DFT results

[r²SCAN+rVV10] a-B49N21H30 (2.272 g/cm3) (remark: a learned potential made the glass): constant-volume specific heat (harmonic approximation, 100 K) = 0.156 J/g·K, constant-volume specific heat (harmonic approximation, 150 K) = 0.352 J/g·K, constant-volume specific heat (harmonic approximation, 200 K) = 0.582 J/g·K, constant-volume specific heat (harmonic approximation, 250 K) = 0.821 J/g·K, constant-volume specific heat (harmonic approximation, 300 K) = 1.05 J/g·K, constant-volume specific heat (harmonic approximation, 400 K) = 1.44 J/g·K
[r²SCAN+rVV10] amorphous As32Ge18S50 (remark: a learned potential made the glass): constant-volume specific heat (harmonic approximation, 100 K) = 0.258 J/g·K, constant-volume specific heat (harmonic approximation, 150 K) = 0.334 J/g·K, constant-volume specific heat (harmonic approximation, 200 K) = 0.380 J/g·K, constant-volume specific heat (harmonic approximation, 250 K) = 0.407 J/g·K, constant-volume specific heat (harmonic approximation, 300 K) = 0.424 J/g·K, constant-volume specific heat (harmonic approximation, 400 K) = 0.443 J/g·K
[r2SCAN meta-GGA] amorphous Co73Ta17Cu10 alloy (remark: a learned potential made the glass; some cells are partly ordered): constant-volume specific heat (harmonic approximation, 500 K) = 0.303 J/g·K, constant-volume specific heat (harmonic approximation, 600 K) = 0.306 J/g·K
[r2SCAN meta-GGA] amorphous Co61Ni29Ta10 (remark: a learned potential made the glass; some cells are partly ordered): constant-volume specific heat (harmonic approximation, 500 K) = 0.341 J/g·K, constant-volume specific heat (harmonic approximation, 600 K) = 0.344 J/g·K